bare Al(111), Si atom (bonded to 4 O) of intact adsorbed Si(OEt)4, coverage 0.91 per nm²
functional: RPBE ΔSCF on r2SCAN+rVV10 geometries
remark: not checked against measurements; the hole is probably overscreened in this small cell
core-level Si 2p3/2 binding-energy shift (relative to Si bonded to 4 O in gaseous Si(OEt)4, after adding the adsorbate-free surface's work function): 0.25 eV

atomic Cl on the N-terminated ε-TaN(10-11) surface, 1.2 × 10¹⁴ Cl atoms/cm², lowest-energy position
functional: BEEF-vdW on rescaled rev-vdW-DF2 geometries
remark: the same calculation in rev-vdW-DF2 missed its lab check on pure metals
ΔE_ads(Cl) referenced to HCl(g) − ½ H2(g), exothermic negative: -2.36 eV

RuH2(PF3)4(ads) → RuH(PF3)4(ads) + H(ads) on Ru(0001) at an O precoverage of 7.5 nm⁻², 1.59 nm² of surface per periodic cell
functional: RPBE//rev-vdW-DF2
remark: an adsorbed state may be short-lived; it may split as it lands; the reactant is unbound in this method, so this means little
forward barrier E_a,fwd, referenced to the adsorbed reactant: 0.57 eV

gas-phase oxidative addition of PH3 at Rh(C2H4)2(acac) to form RhH(C2H4)2(acac)(PH2), acac: acetylacetonate
functional: PBE0-D3(BJ)//ωB97X-D3(BJ)
remark: the same calculation in ωB97M-V missed its lab check on transition metals' reaction enthalpies
enthalpy of reaction at 298 K: 19.6 kJ mol⁻¹

IGZO (P2/m, no. 10), Ir(Ga), Ga and Zn ordered in rows, charge 0, spin 1, about Cs symmetry, nucleus: Ga with 5 O at 1.86 to 2.21 Å, 3.39 Å from the atom with the most spin, mean of 2 alike
functional: DFT-HSE06
remark: the isotropic part lacks core polarization
isotropic hf interaction constant a of ⁶⁹Ga: 49.4 MHz
dipolar hyperfine coupling T(⁶⁹Ga) (A∥ = A_iso + 2T): 2.51 MHz

amorphous Si2N2O surface bearing 1.7 NH2 groups, 3.4 OH groups and 3.4 NH groups per square nanometer, etch step (*O)SiF3 + H2O(g) → *OH + SiF3(OH)(g) (H2O breaking the last Si-O back bond; once the site has reacted with 2 HF; the site also has a dative bond to *NH2), at the Si whose 1.77 Å bond ruptures, initially bound to F at 1.64, 1.64 and 1.67 Å, N at 1.74 Å and O at 1.77 Å, lateral cell area 1.18 nm²
functional: transition-state theory on rev-vdW-DF2//r2SCAN+rVV10
remark: r2SCAN+rVV10 missed its lab check on barriers; a higher saddle may lie on the way; its edge-sharing tetrahedra may be unusually reactive; one patch of a glass that a learned potential made; one site of one small amorphous model; other bonds change too; the reference surface relaxed to a lower form; the surface is metastable, as it has a lower form
log10 of the reaction rate per free site in s⁻¹ from the gas phase at 1 Torr and 25 °C: -16.5
log10 of the reaction rate per free site in s⁻¹ from the gas phase at 1 Torr and 250 °C: -8.7
log10 of the reaction rate per free site in s⁻¹ from the gas phase at 1 Torr and 600 °C: -4.5
decadic logarithm of the barrier-crossing rate constant in s⁻¹ from the adsorbed state at 25 °C: -14.2
decadic logarithm of the barrier-crossing rate constant in s⁻¹ from the adsorbed state at 250 °C: -3.2
decadic logarithm of the barrier-crossing rate constant in s⁻¹ from the adsorbed state at 600 °C: 2.6

HfC (Fm-3m), Fe migration by the interstitial mechanism
functional: optB86b-vdW on r2SCAN geometries
remark: not checked against measurements
migration barrier in all three dimensions: 0.97 eV
solution energy at the highest saddle point, relative to bulk Fe: 7.10 eV

silanol-terminated SiO2(101) in the α-cristobalite structure, α_OH = 4.9 OH/nm² (single silanols only), reaction O-SiHMe(OEt)* + O3 → O-SiH(OEt)(OOOMe)* (oxidant's insertion; following O-H* + SiHMe(OEt)2 → O-SiHMe(OEt)* + EtOH; the grafted Si is bonded to one O of the surface), cell cross-section 1.63 nm² parallel to the surface
functional: transition-state theory on r2SCAN+rVV10
remark: not checked against measurements; a lower path may exist; one determinant describes ozone poorly
log10 of the reaction rate per free site in s⁻¹ from the gas at 1 Torr and 100 °C: -5.2
log10 of the reaction rate per free site in s⁻¹ from the gas at 1 Torr and 200 °C: -3.7
log10 of the reaction rate per free site in s⁻¹ from the gas at 1 Torr and 300 °C: -2.7
log10 of the reaction rate per free site in s⁻¹ from the gas at 1 Torr and 400 °C: -2.0
log k (base 10, s⁻¹) referenced to the adsorbed state, T = 100 °C: 1.2
log k (base 10, s⁻¹) referenced to the adsorbed state, T = 200 °C: 3.3

VN (Fm-3m), in tension along [100], other stresses relaxed
functional: RPBE
remark: in r2SCAN the structure is unstable, or nearly so, even before it's strained
true stress σ at a tensile strain of 15%: 26.8 GPa
true stress σ at a tensile strain of 17.5%: 26.3 GPa

CHC(C)CH(O)CC(ads) → CHC(C)CHO(ads) + C2(ads) on Ir(100)
functional: r2SCAN+rVV10//rev-vdW-DF2
remark: the same calculation in rev-vdW-DF2 missed its lab check
forward barrier E_a,fwd, referenced to the adsorbed reactant: 0.42 eV

metal-ferroelectric-metal stack of (111)-oriented Pca2_1 Hf0.5Zr0.5O2 and Ir(111) electrodes at zero bias, 6 cation planes thick, ordered alloy, fcc Ir strained to fit the film, abrupt single-domain model, polarization counted from cubic fluorite, with 1/2 O removed and 1/2 N added for each outermost cation at its top interface, polarized toward the top interface
functional: LDA on r2SCAN+rVV10 geometries
remark: not checked against measurements
Φ_n(top interface) − Φ_n(stoichiometric top interface): -0.47 eV

amorphous In-Ga-Zn-O (In:Ga:Zn = 1:4:1), Ga atom (bonded to 5 O; to 4 O without the defect; 3.35 Å from the defect) at interstitial H (charge -1; as H on metal; nearest metals In at 1.8 Å, Ga at 2.2 Å, Ga at 2.5 Å, Ga at 2.7 Å and In at 2.8 Å)
functional: HSE06 on r2SCAN geometries
remark: such values missed their lab check; a learned potential made the glass; usually not the lowest form at this charge; includes a lasting rearrangement of the glass
⁷¹Ga quadrupolar coupling constant C_Q: 16.3 MHz

nickel disilicide (Fm-3m, no. 225), platinum atoms randomly occupying nickel lattice sites, concentration 9% on the nickel sublattice, 2.9 per 100 sites overall
functional: r2SCAN on PBEsol geometries
estimated relative weight of Ni states in the Fermi-level PDOS: 62 %
estimated relative weight of Si states in the Fermi-level PDOS: 35 %
estimated relative weight of Pt states in the Fermi-level PDOS: 3 %

the transition state of the gas-phase ligand exchange IrCl(CO)3 + SiH2Cl2 → IrH(CO)3 + SiHCl3, singlet path, step 2 of 2
functional: ωB97X-D3(BJ)
separation of the silicon and chlorine atoms between which the reaction forms a bond: 2.20 Å
Si-Cl MBO (bond formed on reaction): 0.86

gaseous SbCl2(OSiMe3), name: dichloro(trimethylsiloxo)antimony
functional: CCSD(T)//ωB97X-D3(BJ)
remark: not checked against measurements
vertical IP: 10.32 eV
AIE: 9.30 eV
adiabatic electron affinity: 1.52 eV
VDE (anion): 3.21 eV

hydroxylated m-HfO2 (-111) with 2.3/nm² terminal OH and 2.3/nm² bridging OH, subsequently modified by replacing OH with F (3.1/nm²), recoil ejection of HfF from the surface, 22.49 eV recoil along the outward surface normal applied to HfF as a unit, bridging ligands included, 6 Hf-O and 1 F-Hf surface bonds, Hf 2.66 Å beneath the topmost atom, 1.31 nm² supercell, T = 0 K, single MD trajectory, fragment taken as the kicked atoms with any ligands carried along, less any that detached
functional: r2SCAN molecular dynamics
remark: may be off, as the trajectory didn't conserve energy well
KE_⊥ of the departing fragment at 100.3 fs: 6.82 eV
KE_⊥ of the departing fragment at 121.3 fs: 4.91 eV
KE_⊥ of the departing fragment at 145.3 fs: 3.59 eV
KE_⊥ of the departing fragment at 173.8 fs: 3.04 eV
KE_⊥ of the departing fragment at 200.8 fs: 3.51 eV
KE_⊥ of the departing fragment at 229.3 fs: 3.07 eV

the aqueous cleavage of the Si-O bond of Si(OSiH3)(OH)2-OH (a cluster model of SiO2) by H3PO4 with H3O⁺, 3 further explicit waters, etchant at 1 mol/L, its parts already together, an alternative to the lowest path found, associative path
functional: ωB97M-V/C-PCM//B3LYP-D4
remark: this method missed its lab check
ΔG‡ at 25 °C (maximum rise in G from the reactants or any prior minimum): 72.8 kJ mol⁻¹

β-silicon nitride, Va(N)-Hf(Si) associate, N sublattice position coordinated by 3 Si atoms, mean separation 1.74 Å, total spin magnetization 1 μB (charge state -2), 0 μB (charge state -3)
functional: DFT-HSE06
remark: such energies were too low in their lab check
vertical photoionization energy for electron emission from charge state -3: 1.45 eV
photon energy of vertical emission on hole capture at charge -3, if radiative: 4.32 eV

hexagonal gallium nitride, Mn(Ga)-F(N) associate, total spin moment of 4 μB in the +2 charge state and 5 μB in the +1 charge state
functional: HSE06 + one-dimensional multiphonon theory
remark: from an extrapolated curve; other routes probably dominate; such values missed their lab check badly, and real capture can be far faster
electron capture cross section by direct multiphonon emission at 300 K for the defect in charge state +2: 9e-22 cm²
electron capture cross section by direct multiphonon emission at 150 K for the defect in charge state +2: 1.7e-22 cm²
electron capture cross section by direct multiphonon emission at 450 K for the defect in charge state +2: 8e-21 cm²
electron capture coefficient C_n at 300 K by direct multiphonon capture, initial charge state +2: 2.4e-14 cm³/s
activation energy of the electron capture cross-section near 300 K, charge state +2: 0.11 eV

hydroxylated α-Al2O3(0001) surface with 15.3 bridging OH groups per nm², C atom (in a molecule with no bond to the surface; bonded to 2 H and 2 C; one of 2 alike) of intact adsorbed BuPO3H2, adsorption density 0.73 nm⁻²
functional: r2SCAN on r2SCAN+rVV10 geometries
ground-state q_Bader(C): 0.03 e
final-state Bader charge of C, including the core-hole charge: -1.06 e
Bader electrons gained by the adsorbate upon core-hole creation (overestimates the charge transfer): 0.06
spread of the C 1s initial-state shifts across like atoms (highest minus lowest): 0.08 eV

gaseous HNSi, name: iminosilylene
functional: G0W0@ωB97X-D3(BJ)//ωB97X-D3(BJ)
negative of the energy of occupied level 1 relative to vacuum, counted from the highest, degenerate levels grouped: 10.6 eV
negative of the energy of occupied level 2 relative to vacuum, counted from the highest, degenerate levels grouped: 11.5 eV
negative of the energy of occupied level 3 relative to vacuum, counted from the highest, degenerate levels grouped: 17.6 eV

Al(Me-amd)(CH3)2 on IrAl(110) terminated by both Al and Ir, Me-amd: N,N'-dimethylacetamidinate
functional: detailed balance with unit sticking on rev-vdW-DF2
remark: this method missed its lab check on binding energies
log10 of the thermal desorption rate constant k_des in s⁻¹ at 200 °C: 1.0

Ga-Zn-O in the amorphous phase (Ga:Zn at. ratio 5:1), Ga atom (bonded to 5 O; 3.60 Å from the defect) at an O vacancy holding one H (charge +1; as H on metal; the missing O was bonded to 3 Ga; nearest metals Ga at 1.9 Å, Ga at 2.0 Å, Ga at 2.1 Å, Ga at 3.0 Å and Ga at 3.5 Å)
functional: LAK on r2SCAN geometries
remark: such values missed their lab check; a learned potential made the glass
⁷¹Ga quadrupolar coupling constant C_Q: 10.6 MHz

C on Si's site near the interface of SiO2 on 4H-SiC(11-20), 0.6 Å into the amorphous SiO2 from interface 2, at a site bonded to 1 C + 3 O
functional: DFT-r2SCAN
remark: one site in one model; one charge is only metastable; the same calculation in HSE06 missed its lab check
trap energy E_T − E_V for the +1/0 transition, with E_V of 4H-SiC: -0.03 eV